First-principles data

Compound; Space group; System; experiment; Theory; Remark; Total (electronic + ionic) dielectric constant
tetragonal ordered Mg0.25Cd0.5Zn0.25Te; P-42m; -; -; DFT-PBEsol; doubtful; 10.6
tetragonal BeMgSe2; P-4m2; -; -; DFT-PBEsol; -; 8.2
Cs2SrGe2Se2S2; C2/m; -; -; DFT-r2SCAN; doubtful; 12.9
monoclinic MgNb2O6; P21/c; -; MgNb2O6 (Pbcn): static permittivity = 21 (ceramic, 298 K); DFT-r2SCAN; -; 21.9
Cs6Au4BrCl; I4/mmm; -; -; DFT-PBEsol; -; 9.1
tetragonal ordered Rb0.5Na0.5BeP; P4mm; -; -; r2SCAN+D4; doubtful; 11.1
orthorhombic Cd2InNaS2Se2; Fmm2; -; -; r2SCAN+D4; -; 8.4
Cs3AsS3; R3m; -; -; r2SCAN+D4; -; 8.5
tetragonal Ag2AsN4P; I-4; -; -; r2SCAN+D3(BJ)-ATM; -; 11.4
monoclinic BaO3Pd; C2/m; -; -; DFT-PBEsol; -; 18.6
Ba2LuBiO6; Fm-3m; -; -; DFT-r2SCAN; -; 30.1
Ba4N2HI; R-3m; on the lattice of Ba4N2HBr; -; DFT-r2SCAN; -; 47.1